formula & space group & case & theory & remark & result \\
\hline
Al2PAs & P-4m2 & on the lattice of Ga2PAs & r2SCAN & - & hole mass (harmonic mean over directions) 0.321 m_e \\
GaAl2P3 & Cc & +3.6% biaxial strain in the (010) plane, other dimensions held & LDA & - & hole mass (harmonic mean over directions) 0.262 m_e \\
CdZn5S3Se3 & Cm & -1.5% biaxial strain in the (001) plane, other dimensions held & PBE & - & hole mass (harmonic mean over directions) 0.347 m_e \\
Mg2ZnO3 & P-3m1 & -0.8% uniaxial strain along [0001] & r2SCAN & - & hole mass (harmonic mean over directions) 1.115 m_e; energy relative to the unstrained cell 0.616 meV/atom; uniaxial stress, positive in tension -2.563 GPa \\
SiO2 & Ima2 & +0.5% biaxial strain in the (001) plane & r2SCAN & doubtful & hole mass (harmonic mean over directions) 3.711 m_e \\
alpha-Li3N & - & - & PBE & - & hole mass (harmonic mean over directions) 1.327 m_e \\
LuBiSc2O6 & P4/mmm & - & LDA & doubtful & hole mass (harmonic mean over directions) 0.899 m_e \\
KCuTiN2 & P-4m2 & - & RPBE & - & hole mass (harmonic mean over directions) 1.615 m_e \\